r²SCAN+rVV10 predicts that Sr14Ge11N6 [Pmn21] has a ratio of the largest to the intermediate principal plasma frequency of 10.8.
r²SCAN+rVV10 gives Dy6MgSc2HfSe11S3 [P2/m] a ratio of the largest to the intermediate principal plasma frequency of 7.5.
r²SCAN+rVV10 gives Sr6Ge5N2 [Pmmn, orthorhombic] a ratio of the largest to the intermediate principal plasma frequency of 4.6.